Task: estimate the r2SCAN meta-GGA result for CsTi2W5Si14N28 (Pm).
Answer: average volume per atom 13.3 Å3/atom

Q: What does HSE06 hybrid DFT give for Y3ScO6 (R-3)?
A: The calculated energy band gap is 6.22 eV.

Task: estimate the r2SCAN meta-GGA result for Ta3C (R-3m).
Answer: E_form -0.43 eV/atom

Q: What does r2SCAN meta-GGA give for Mg15AgO16 (I4/mmm) (remark: the magnetic order is undecided)?
A: The net magnetization is 0.03 μ_B/atom.

Task: estimate the r2SCAN meta-GGA result for ZrGa11O18 (Cm).
Answer: net magnetization 0.00 μ_B/atom

Q: What does r²SCAN+rVV10 give for BeCdSeS (Cc)?
A: The E_form is -0.89 eV/atom.

Q: What does r²SCAN+rVV10 give for Be3CdHgSe5 (Cc)?
A: The E_form is -0.72 eV/atom.

Q: What does r²SCAN+rVV10 give for the Ba5SiB2N6(010) surface (Imm2)?
A: The E_surf is 0.82 J m⁻².

Q: What does r²SCAN+rVV10 give for Ga5AgBa4Se12 (P-4)?
A: The average volume per atom is 27.8 Å3/atom.

Q: What does r2SCAN meta-GGA give for the Ta3HfSi2(110) surface (Fmm2)?
A: The E_surf is 2.54 J m⁻².

Task: estimate the the study of adsorption in HSE06 (starting from r²SCAN's structures) result for the V3CeCa3NaO13(010) surface (P-1).
Answer: DFT-HSE06 adsorption energy of atomic hydrogen -1.47 eV

Q: What does r2SCAN meta-GGA give for HgCaK2F6 (R3)?
A: The net magnetization is 0.00 μ_B/atom.

Q: What does r2SCAN meta-GGA give for the Mo7Hf(11-1) surface (C2/m)?
A: The vacuum work function is 3.97 eV.

Q: What does RPBE give for the (100) surface of Ca4NiGe3 (C2/m)?
A: The nitrogen adsorption energy calculated with the RPBE functional is -0.69 eV.

Task: estimate the r²SCAN+U+rVV10 result for copper(II) selenate (P-1).
Answer: mass per unit volume 4.24 g cm⁻³ and signed distance to the hull of all other phases (positive above) 34 meV atom⁻¹

Q: What does r2SCAN meta-GGA give for Nb6O (Fddd)?
A: The net magnetization is 0.00 μ_B/atom.